DFT results

amorphous 5:1:6 indium-gallium-zinc oxide, O atom (neighbours Ga at 1.88 Å (which has 4 O), Zn at 1.95 Å (3 O), Zn at 2.10 Å (5 O), In at 2.14 Å (5 O); 2.62 Å from the defect) at an O vacancy (charge +1; the missing O was bonded to 1 In, 1 Ga and 2 Zn; nearest metals Zn at 1.8 Å, Zn at 1.8 Å, In at 2.6 Å, Ga at 2.9 Å and Zn at 3.5 Å) by LAK on r2SCAN geometries (remark: not checked against measurements; a learned potential made the glass; it may ionize in a larger cell; this form is never the stable one in HSE06) → ¹⁷O isotropic hfcc -56.3 MHz, ¹⁷O hyperfine tensor eigenvalue closest to zero -49.0 MHz, ¹⁷O hyperfine principal value (intermediate in magnitude) -49.1 MHz, largest-magnitude principal component of the oxygen-17 hyperfine interaction -70.7 MHz
the gas-phase dissociation CoFCl → CoCl + F by CCSD(T)//ωB97X-D3(BJ) (remark: not checked against measurements; spin-contaminated) → bond dissociation energy at 0 K 5.32 eV
H-transfer step from adsorbed CH$_3$C(CH)CHC(CH$_2$)CH$_3$ to the Ru(0001) surface, CH$_3$C(CH)CHC(CH$_2$)CH$_3$* → CH$_3$C(C)CHC(CH$_2$)CH$_3$* + H* by RPBE//rev-vdW-DF2 → forward activation barrier from the adsorbed reactant 0.20 eV
the reaction Ti(NH2)Br* → Ti(NH)Br* + H* on N/Ti-terminated TiN(100) by r2SCAN+rVV10//rev-vdW-DF2 (remark: the same calculation in rev-vdW-DF2 missed its lab check; the barrier may be too low, as DFT didn't follow the whole path) → forward activation barrier from the adsorbed reactant 0.84 eV
H-transfer step from adsorbed N(CH$_3$)$_2$ to the Mo(321) surface, N(CH$_3$)$_2$* → CH$_3$NCH$_2$* + H* by harmonic transition-state theory on r2SCAN+rVV10//rev-vdW-DF2 (remark: the same calculation in rev-vdW-DF2 missed its lab check on barriers) → log10 k$_f$(200 °C) in s⁻¹ 9.0, log10 k$_f$(300 °C) in s⁻¹ 9.6, log10 k$_f$(400 °C) in s⁻¹ 10.1, log10 of the reverse rate constant in s⁻¹ at 300 °C, per site at unit coverages 4.7
junction of two Cu3Au-type Al$_3$Sc(111) electrodes separated by a layer of O with an areal density of 8.1 atoms nm⁻², listed from the bottom up, close-packed rows parallel, the two leads aligned by LAK + Landauer transport (remark: the same calculation in r2SCAN missed its lab check on sharp joins of pure metals; an idealized interface; a lower structure may exist) → resistance-area product 2.28 fΩ m², average reflection probability R 55.1 %, areal Landauer conductance 0.2423 ×10¹⁵ S/m²
reactant complex of the gas-phase oxidative addition Ir(acac) + H2O → IrH(acac)(OH), singlet; acac: acetylacetonate by ωB97X-D3(BJ) → O-H internuclear distance for the bond broken in going from reactants to products 0.97 Å, Mayer bond order of the O–H bond broken in the reaction 0.96, Ir–O distance (bond formed in the reaction) 2.15 Å, Mayer bond order for the iridium–oxygen bond established in the course of the reaction 0.35, Ir–H distance (bond formed in the reaction) 2.53 Å, Mayer bond order for the iridium–hydrogen bond established in the course of the reaction 0.00
monoclinic (P21/c) ZrO2 with B on 12.5% of the cation sites and compensating vacancies on 3.12% of the O sites, stress-free, one quasi-random Zr28B4O62 cell by r2SCAN+rVV10 (remark: not checked against measurements) → calculated E$_{gap}$ (counting any defect levels) 4.2 eV
hydroxylated monoclinic ZrO2(-111), with 4.5 bridging OH per nm², Hf atom (in C9H24HfN3; bonded to 3 N, and to 2 O of the surface) of the adsorbed product of the step O-H* + Hf(NEtMe)4 → O-Hf(NEtMe)3* + HNEtMe, coverage 0.75 per nm² by r2SCAN ΔSCF on r2SCAN+rVV10 geometries (remark: its lab check passed, but had no case like this; its calibration, in a metal, may not carry over; the product may have lower forms; less sure for a transition metal in a compound) → Hf 4f7/2 BE (vs. E$_{vac}$ of the adsorbate-free surface, one-point calibration to experiment) 20.09 eV
HfF4(100) with one added HfF4 unit, reaction HfCl2* + 2 F* → HfF2Cl2(g) at the added Hf atom (originally bonded to 6 F), 1.52 nm² cell by ωB97M-V//r2SCAN+rVV10 (remark: not checked against measurements) → energy to desorb the etch product 2.05 eV
reaction of the F⁻ ion with SiH$_2$(SiH$_3$)-H (a cluster model of Si) in water that breaks the Si-H bond, 3 further explicit waters, etchant at 1 mol/L, associative path by ωB97M-V/SMD//B3LYP-D4 (remark: this method missed its lab check) → electronic energy of the pre-reaction complex with respect to the separated reactants -21.3 kJ/mol, electronic energy of the Si–F bond-forming first transition state with respect to the separated reactants -2.0 kJ/mol, electronic energy of the adduct intermediate relative to the separated reactants -6.4 kJ/mol, electronic energy of transition state 2, where the silicon–hydrogen bond breaks and hydrogen is transferred, relative to infinitely separated reactants 64.5 kJ/mol, product complex (PC) electronic energy relative to infinitely separated reactants -56.0 kJ/mol
(001)-oriented polar orthorhombic ZrO$_2$ (space group Pca2_1) between short-circuited (111)-oriented palladium electrodes, 8 cation planes thick, fcc Pd strained to fit the film, abrupt single-domain model, polarization counted from cubic fluorite by PBEsol on r2SCAN+rVV10 geometries (remark: the same calculation in HSE06 missed its lab check; the electrode is strained by up to 5.9%) → electron barrier Φ$_e$ at the interface with negative bound polarization charge 2.00 eV, electron barrier height for polarization directed toward the interface 2.31 eV, hole Schottky barrier height with polarization pointing away from the interface 1.83 eV, p-type Schottky barrier with polarisation pointing towards the interface 1.52 eV
the gas-phase dissociative electron attachment e⁻ + TiH(NHMe)3 → TiH(NHMe)2⁻ + NHMe by B2GP-PLYP-D3(BJ)//ωB97X-D3(BJ) (remark: not checked against measurements) → thermochemical threshold E$_{th}$(0 K) 3.68 eV
TaN(10$\bar{1}$1) surface reaction CH$_3$CH* → CH$_3$C* + H* (ε phase, N-terminated slab) by rev-vdW-DF2 → transition-state C–H bond length for the bond being broken 1.62 Å, rigid-slab imaginary frequency at the first-order saddle point, given as a positive number 767 cm^-1, q$_{ads}$(TS), net Bader charge -1.14 e, ΔE$_{ZPE}$‡ for the forward reaction -0.12 eV
TiAl in P4/mmm, free-standing 0.69 nm thick (111) film, indices of the four-atom cell, 3 atomic layers, 300 K, current along [1-10] by RPBE on rescaled r2SCAN geometries (remark: not checked against measurements; functionals differ widely on its moments) → width-normalized ballistic conductance at ΔE$_F$ = -0.2 eV 4.58 G₀/nm, width-normalized ballistic conductance at ΔE$_F$ = -0.1 eV 4.67 G₀/nm, width-normalized ballistic conductance at ΔE$_F$ = +0.1 eV 5.35 G₀/nm, width-normalized ballistic conductance at ΔE$_F$ = +0.2 eV 5.88 G₀/nm
an isolated pair of neutral Cl and Sc atoms, lowest electronic state found, the interaction energy over the bare nuclei's repulsion by scalar-relativistic r2SCAN (remark: not checked against measurements) → screening function at an interatomic distance of 0.45 Å 0.0941, screening function at an interatomic distance of 0.5 Å 0.0786, screening function at an interatomic distance of 0.6 Å 0.0570, screening function at an interatomic distance of 0.7 Å 0.0428, screening function at an interatomic distance of 0.8 Å 0.0308, screening function at an interatomic distance of 0.9 Å 0.0215
otherwise clean 2×2 adatom reconstruction of Si(111), reaction Br* + H* → HBr(g) (recombinative desorption) at an adatom and the nearest rest atom (Si-Br and Ge-H), 1.54 nm² cell by transition-state theory on RPBE//r2SCAN+rVV10 (remark: r2SCAN+rVV10 missed its lab check on barriers; the products lie above the transition state; the saddle may be that of another motion) → base-10 logarithm of the barrier-crossing rate constant in s⁻¹ at 400 °C 0.9, base-10 logarithm of the barrier-crossing rate constant in s⁻¹ at 600 °C 3.7, base-10 logarithm of the barrier-crossing rate constant in s⁻¹ at 800 °C 5.6, base-10 logarithm of the barrier-crossing rate constant in s⁻¹ at 1000 °C 6.8
adsorbate-free CoSi$_2$(111) cut to expose an intact Si-Co-Si sandwich layer, Cl atom (bonded to Mo, and to Si of the surface) of intact adsorbed MoO2Cl2, coverage 0.91 per nm² by RPBE ΔSCF on r2SCAN+rVV10 geometries (remark: not checked against measurements; partly dissociated, with a bond stretched by over 18%) → Cl 2p3/2 XPS chemical shift referenced to Cl bonded to Mo in the free MoO$_2$Cl$_2$ molecule after addition of the adsorbate-free surface's work function -2.94 eV
solid C9H27ClSi4 (SMILES C[Si](C)(C)[Si](Cl)([Si](C)(C)C)[Si](C)(C)C), molecular crystal, space group Pa-3, 8 formula units per primitive cell by PBE0-D4//rev-vdW-DF2 (remark: the same calculation in rev-vdW-DF2 missed its lab check on differences between like compounds) → magnitude of the static lattice energy (vibrations neglected) 86.1 kJ/mol, heat of sublimation at 298 K (approximated as static energy − 2RT) 81.2 kJ/mol, D4 term of the sublimation energy excluding zero-point and thermal effects 98.2 kJ/mol
beta-gallium oxide in C2/m, #12, Zn$_{\mathrm{Ga}}$–C$_{\mathrm{O}}$ pair, charge +3, at a 4-fold site of Ga and a 3-fold site of O, C1 symmetry, atom: the defect's C, with 3 O as neighbours by r2SCAN → maximum eigenvalue of the atom's 3×3 on-site Hessian block (all other atoms frozen) 74.9 eV/Å², second-largest eigenvalue of the single-atom Hessian (all other atoms frozen) 61.9 eV/Å², on-site force constant along the softest direction (all other atoms fixed) 21.2 eV/Å²
gas-phase dissociative ionization e⁻ + InMe2(OMe) → InMe2⁺ + OCH3 + 2 e⁻ by PBE0-D3(BJ)//ωB97X-D3(BJ) (remark: not checked against measurements) → thermochemical threshold E$_{th}$(0 K) 8.98 eV
amorphous Al$_2$O$_3$ surface bearing 7.2 OH groups per nm², MoO2Cl2 adsorbed on a full inhibitor layer of pivalic acid (bound by tBuCOOH + OH* → C5H9O2* + H2O; 3.6 per nm²), less one molecule per cell,, 1.11 nm² cell, gas at 10 Pa by transition-state theory on ωB97M-V//r2SCAN+rVV10 (remark: not checked against measurements; one patch of a glass that a learned potential made; the slab has a lower form; with estimated vibrations) → log10(θ) at adsorption-desorption equilibrium for the intact molecule, 400 °C, reactions ignored -5.8
the gas-phase dissociative ionization e⁻ + GaMe3(NHMe2) → GaMe2(NHMe2) + CH3⁺ + 2 e⁻ by ωB97M-V//ωB97X-D3(BJ) (remark: not checked against measurements) → thermochemical threshold E$_{th}$(0 K) 13.12 eV
amorphous SiOₓ with x = 1.5 (modelled as Si44O66), one H2 molecule, at one cell's lowest site, centred 3.02 Å from the nearest atom of the undisturbed glass, closest contact H to O 2.67 Å by rev-vdW-DF2 on r2SCAN+rVV10 geometries (remark: not checked against measurements; the glass is a bond-switching model) → dissolution energy (referenced to the free gas, negative if favorable) -0.15 eV
face-centered cubic Ir(100) with one adsorbed H atom in each surface cell, 118 Å² surface cell by r2SCAN + Boltzmann transport (remark: this method missed its lab check) → drift-momentum loss fraction 1 − p on electron scattering (specular = 0) 0.320, resistivity size-effect coefficient per surface, Δρ × t, thick-film limit 2.37 μΩ cm nm, diffuse-scattering cross-section of a single defect 6.3 Å², Δ(ρt)/n$_d$ with n$_d$ in nm⁻² (clean surface as reference) 0.47 μΩ cm nm
AsH$_3$-adsorbed α-quartz SiO$_2$ (0001) surface, 9.7 geminal silanol groups/nm², coverage 0.70 per nm², intact by r2SCAN+rVV10 → surface deformation energy 0.00 eV, adsorbate contribution to the deformation energy 0.00 eV, interaction energy between the distorted adsorbate and distorted surface -0.24 eV, nonlocal dispersion contribution to the adsorption energy -0.13 eV, adsorption-induced change in zero-point energy 0.02 eV, highest harmonic wavenumber of the adsorbate 2209 cm^-1
monoclinic HfO2 in P21/c, interstitial Fe, charge +3, 3 unpaired electrons, no free-carrier scattering, 1e20 defects/cm³ by PBEsol (partly with r2SCAN force constants) + T-matrix and Boltzmann transport (remark: the same calculation in r2SCAN missed its lab check on dopants that give free carriers; the defect's scattering is probably a little low; leaves out scattering by the defect's spin or reorientation; the host's anharmonic force constants fit less well than usual) → avg. phonon-defect relaxation rate 1/τ$_{def}$ (f = 1.5 THz) 6.9 ns⁻¹, avg. phonon-defect relaxation rate 1/τ$_{def}$ (f = 2 THz) 22 ns⁻¹, avg. phonon-defect relaxation rate 1/τ$_{def}$ (f = 3 THz) 81 ns⁻¹, avg. phonon-defect relaxation rate 1/τ$_{def}$ (f = 4 THz) 110 ns⁻¹, avg. phonon-defect relaxation rate 1/τ$_{def}$ (f = 6 THz) 120 ns⁻¹, avg. phonon-defect relaxation rate 1/τ$_{def}$ (f = 8 THz) 110 ns⁻¹
the gas-phase dissociative electron attachment e⁻ + TiO → Ti + O⁻ by ωB97M-V//ωB97X-D3(BJ) (remark: not checked against measurements; unsure, as CCSD(T) disagrees; a ground state's spin is unsure) → thermochemical threshold E$_{th}$(0 K) 5.03 eV
F on O's site in amorphous In-Ga-Zn oxide (In:Ga:Zn = 2:3:1), at an O site originally bonded to Ga at 1.94 Å, Ga at 2.06 Å, In at 2.23 Å, In at 2.37 Å by r2SCAN (remark: a learned potential made the glass; not checked against measurements; one site in one model) → energy change on filling the oxygen vacancy from ½F$_2$ (charge 0 before and +1 after, Fermi level at the conduction band edge, negative if favourable) -5.15 eV, energy change on filling the oxygen vacancy from ½F$_2$ (charge +2 before and +1 after, Fermi level at the conduction band edge, negative if favourable) -4.70 eV
diamond cubic Si in Fd-3m, Au on Si's site next to interstitial Si, charge -1, atom: Au with 5 Si at 2.29 to 2.58 Å, part of the defect by r2SCAN ΔSCF (remark: such values missed their lab check, which had only other elements; the reference defect: the ground state's spin is unsure; one k-point can split like atoms by about 0.3 eV; the frozen core may make Au's shifts too large) → initial-state component of the Au 4f XPS chemical shift, referenced to gold substituting for silicon in the -1 charge state -0.30 eV
bare Cu(111), reaction [C8H17S]* + HfCl4 → Cl* + [C8H17S]HfCl3 at a full inhibitor layer of 1-octanethiol (bound by OctSH → C8H17S* + ½ H2; 6.1 per nm²), less one molecule per cell,, 1.48 nm² cell, gas at 10 Pa by transition-state theory on rev-vdW-DF2//r2SCAN+rVV10 (remark: not checked against measurements; from a constrained structure, not a true saddle; the products lie above the transition state; the top may be a constrained point on the way into the layer; with estimated vibrations) → activation energy of the reaction from the adsorbed state, from the local Arrhenius slope at 250 °C 1.61 eV, log10[k(250 °C)/s⁻¹] for the adsorbed precursor state reacting -3.5, lg of the reactive collision probability at the surface at 250 °C -16.1
tungsten carbide (WC) in P$\bar{6}$m2, #187, free-standing (10$\bar{1}$0) nanofilm (thickness 0.51 nm), 4 atomic layers, unlike faces with the top one C-terminated, 300 K, current along [0001] by PBEsol on rescaled r2SCAN geometries (remark: not checked against measurements; functionals differ widely on its moments) → G$_{ball}$/W 8.62 G₀/nm, ballistic conductance normalised to cross-sectional area 1.33 ×10¹⁵ S/m², ballistic G/A as a fraction of the bulk value 5.42, electrical conductivity normalized to the bulk value for the same constant relaxation time 3.54, fraction of the ballistic conductance carried by the more conductive spin channel 55 %